Simulation summary

When Va_Br[0] in PbFCl-type BiOBr (relative to the pure elements, supercell of 24 atoms) is calculated with PET-OMat-S+D3(BJ) (machine-learned potential), the defect formation enthalpy ΔHf is 2.77 eV.

We ran PBE+D3(BJ) on Cuᵢ[0] in t-Se (relative to the pure elements, supercell of 27 atoms) (remark: doubtful) and found that its defect formation enthalpy ΔHf is 1.20 eV.

We ran LDA on a neutral H interstitial in zinc-blende GaN [F-43m] (32-atom cell, N-rich) (remark: doubtful: it includes the strain energy of another functional's geometry) and found that its defect formation enthalpy ΔHf is 2.46 eV.

When Va_Mo[0] in MoNbS₂Se₂ [No. 156] (relative to the pure elements, supercell of 24 atoms) is calculated with r²SCAN+D3(BJ)-ATM, the defect formation enthalpy ΔHf is 5.51 eV.

When Va_Te[0] (site 2 of 5) in ordered Hg₀.₈Zn₀.₂Te [No. 8] (relative to the pure elements, supercell of 30 atoms) is calculated with PBE (remark: doubtful), the defect formation enthalpy ΔHf is 1.44 eV.

When Va_B[0] in w-BN (+1.5% biaxial (0001) strain, 36-atom supercell, B-rich conditions) is calculated with PBE (remark: doubtful: it includes the strain energy of another functional's geometry), the defect formation enthalpy ΔHf is 7.66 eV.

We ran SevenNet-0 (machine-learned potential) on a neutral Al-on-As antisite in Al4P3As [Amm2] (under -1% of biaxial strain in the (001) plane, 32-atom cell, from the pure elements) and found that its defect formation enthalpy ΔHf is 2.48 eV.

We ran LDA on a neutral O vacancy in cuprite-type Ag2O [Pn-3m] (48-atom cell, Ag-rich) and found that its defect formation enthalpy ΔHf is 0.39 eV.

We ran PBEsol on Va_Nb[0] in a sheet of niobium sulfide NbS₂ (36-atom supercell, S-rich conditions) and found that its defect formation enthalpy ΔHf is 3.16 eV.

We ran PET-OMat-S (machine-learned potential) on Mn_Te[0] in manganese telluride MnTe [No. 36] (32-atom supercell, Mn-rich conditions) (remark: doubtful) and found that its defect formation enthalpy ΔHf is 4.05 eV.

When Va_Hg[0] (site 2 of 2) in mercury indium telluride Hg₅In₂Te₈ [No. 119] (relative to the pure elements, supercell of 30 atoms) is calculated with PBEsol (remark: doubtful), the defect formation enthalpy ΔHf is 0.82 eV.

We ran PBEsol on Inᵢ[0] in InTe-II (32-atom supercell, In-rich conditions) and found that its defect formation enthalpy ΔHf is 1.91 eV.

We ran PBE on Ga_P[0] in ordered GaP₀.₅Sb₀.₅ [No. 160] (relative to the pure elements, supercell of 28 atoms) and found that its defect formation enthalpy ΔHf is 1.26 eV.

We ran LDA on Hᵢ[0] in hexagonal Ta₂N [No. 162] (27-atom supercell, Ta-rich conditions) (remark: doubtful: it includes the strain energy of another functional's geometry) and found that its defect formation enthalpy ΔHf is -0.29 eV.

We ran PBEsol on Zr_Mo[0] in lithium zirconium molybdenum oxide Li₂ZrMoO₆ [No. 146] (relative to the pure elements, supercell of 40 atoms) (remark: doubtful: it includes the strain energy of another functional's geometry) and found that its defect formation enthalpy ΔHf is 0.43 eV.

When Va_Si[0] in α-ZrSi (32-atom supercell, Zr-rich conditions) is calculated with PET-OMat-S (machine-learned potential), the defect formation enthalpy ΔHf is 0.57 eV.

When Sn_Si[0] in ordered Sn₀.₃₇₅Si₀.₁₂₅Ge₀.₅ [No. 8] (relative to the pure elements, supercell of 32 atoms) is calculated with r²SCAN, the defect formation enthalpy ΔHf is 0.07 eV.

When a neutral Se vacancy in a sheet of Hf3S4Se2 (27-atom cell, from the pure elements) is calculated with PET-OMat-S (machine-learned potential), the defect formation enthalpy ΔHf is 2.96 eV.

When Va_Ga[0] in a sheet of nickel gallium sulfide NiGa₂S₄ (relative to the pure elements, supercell of 28 atoms) is calculated with PBE, the defect formation enthalpy ΔHf is 2.66 eV.

When a neutral Sb-on-Te antisite (3-fold site) in Sb2SeTe2 [R3m] (35-atom cell, from the pure elements) is calculated with PBE+D3(BJ), the defect formation enthalpy ΔHf is 0.51 eV.

When Va_P[0] (site 2 of 3) in ordered Ta₀.₄Nb₀.₆P [No. 187] (relative to the pure elements, supercell of 30 atoms) is calculated with PET-OMAD-S (machine-learned potential), the defect formation enthalpy ΔHf is 4.28 eV.

We ran PBE+D3(BJ) on Cuᵢ[0] in Sb₂Te₃ [No. 166] (35-atom supercell, Sb-rich conditions) and found that its defect formation enthalpy ΔHf is 1.04 eV.

We ran PW91 on a neutral Se vacancy in Cd3S2Se [P31m] (36-atom cell, from the pure elements) (remark: doubtful: it includes the strain energy of another functional's geometry) and found that its defect formation enthalpy ΔHf is 2.12 eV.

When Va_N[0] (next to 3 Ga and 1 In) in In₃GaN₃As [No. 156] (relative to the pure elements, supercell of 32 atoms) is calculated with PET-OMat-S (machine-learned potential), the defect formation enthalpy ΔHf is 1.46 eV.